bare amorphous InGaZnO4, Cl atom (bonded to Zr, and to Zn of the surface) of intact adsorbed ZrCl4, coverage 0.86 per nm²
functional: r2SCAN ΔSCF on r2SCAN+rVV10 geometries
remark: its lab check passed, but had no case like this; one small patch, and a learned potential made the glass
Cl 2p3/2 BE (vs. E_vac of the adsorbate-free surface, one-point calibration to experiment): 204.96 eV